Simulation summary

compound  system  theory  remark  result
α-cristobalite SiO2(101) with 4.9 single Si-OH groups per nm²  reaction O-H* + P(NMe2)3 → O-P(NMe2)2* + HNMe2 (first ligand exchange), slab model with a 1.63 nm² lateral cell  HSE06-D3(BJ)//r2SCAN+rVV10  not checked against measurements  reactant adsorption energy (negative if bound) -1.01 eV; reaction energy ΔE, separated reactants → separated products -1.01 eV; energy of the separated products relative to the separated reactants, at the best site found -1.11 eV; ΔE_rxn from the separated reactants to the adsorbed products, prior to desorption -1.19 eV; E_des (product) 0.18 eV
otherwise hydrogen-covered silicon (001)-(2×1) surface with SB steps in the rebonded configuration  reaction SiHCl3(g) → SiCl3* + H* (dissociative adsorption) at the two atoms of the upper terrace's last dimer (bare Si and bare Si), slab model with a 4.73 nm² lateral cell  HSE06-D3(BJ)//r2SCAN+rVV10  not checked against measurements  reactant adsorption energy (negative if bound) -0.50 eV; reaction energy relative to the separated reactants -2.60 eV